## HfTiRuIr (space group F-43m)
r2SCAN meta-GGA results
net moment: 0.12 μB/atom

## La4CeP5 (space group I4/m)
r2SCAN+rVV10 results
net moment: 0.00 μB/atom

## TiRhIn (space group P-62m)
r2SCAN meta-GGA results
net moment: 0.04 μB/atom

## UNpO5 (space group C2/c)
r2SCAN+U results
net moment: 0.00 μB/atom

## YCoGa2 (space group Cmmm)
r2SCAN meta-GGA results
net moment: 0.00 μB/atom

## Ca3Fe2N4 (space group Imm2)
r2SCAN meta-GGA results
net moment: 0.00 μB/atom

## BaGdAgS3 (space group Cmcm)
r2SCAN+rVV10 results
net moment: 0.00 μB/atom

## AmGe2VO7 (space group C2)
r2SCAN+U results
net moment: 0.73 μB/atom

## Fr2NpS3 (space group C2/c)
r2SCAN+rVV10 results
net moment: 0.50 μB/atom

## MgMnIn4S8 (space group R3m)
r2SCAN meta-GGA results
net moment: 0.00 μB/atom

## Ba5CaGa4 (space group C2/m)
r2SCAN meta-GGA results
net moment: 0.00 μB/atom

## VFe14Ga (space group Cmmm)
r2SCAN meta-GGA results
net moment: 2.12 μB/atom